Computed values

Task: estimate the r²SCAN result for Li2HfN2 (P-3m1) (anion: N).
Answer: hydrolysis energy (forming NH3) -2.23 eV per H₂O

Task: estimate the r²SCAN result for Sc3InN2 (P6_3/mmc) (anion: N).
Answer: hydrolysis energy (forming NH3) -3.41 eV per H₂O

Task: estimate the r²SCAN result for MgSnN2 (Pna2_1) (anion: N).
Answer: hydrolysis energy (forming NH3) -2.33 eV per H₂O

Task: estimate the r²SCAN result for Sr5Ge2N6 (C2/c) (anion: N).
Answer: hydrolysis energy (forming NH3) -3.20 eV per H₂O